First-principles data

With r2SCAN, we obtain for diamond (Fd-3m) with 3.12% of the C atoms replaced by Te (5.5×10²¹ cm⁻³) (periodic array of neutral dopants, at the undoped r2SCAN lattice, second-lowest competing form, site symmetry -43m) (remark: not checked against measurements) a total-energy difference from the preferred dopant configuration with site point group 3m of 0.18 eV, an average Te nearest-neighbor distance of 1.920 angstrom, a displacement of the Te atom from its ideal lattice site of 0.00 angstrom and a net magnetisation per impurity atom of 0.90 μB.